| Compound | Symmetry | Method | E$_{b}$^BSE (lowest singlet exciton) [eV] | Energy difference ΔE between the first non-dark singlet state and the lowest singlet state [meV] |
|---|---|---|---|---|
| Ac$_{2}$O$_{2}$Se | P$\bar{3}$m1 | the Bethe-Salpeter equation (on r2SCAN's bands) | 0.252 | 0.000 |